At the HSE06 level, NbTaLi2O6 (P1) (remark: doubtful: it includes the strain energy of another functional's geometry) shows an energy of mixing ΔE_mix (reference states: LiTaO3 and LiNbO3, both in space group P-1) of 0.860 meV atom⁻¹.